Computed values

Crystal, Space group, System, Theory, Remark, Substitution energy [eV]
Sr2Pd3AuGa4, No. 115, "aluminum-on-gallium substitution (site 1 of 3), 1 out of 16", HSE06, doubtful: it includes the strain energy of another functional's geometry, -0.07
wakefieldite (YVO4), -, "nickel-on-vanadium substitution, 1 out of 8", r2SCAN+rVV10, -, 9.56